Simulation summary

Formula; Space group; Theory; Result
Co5Ni4Ir; P1, #1; r²SCAN; "ρλ product along the least favorable axis 12.8 ×10⁻¹⁶ Ω m²; spin polarization P of the electric current 64 %"
ZrNbGa6; P4/mmm, #123; r²SCAN; ρλ product along the least favorable axis 35.4 ×10⁻¹⁶ Ω m²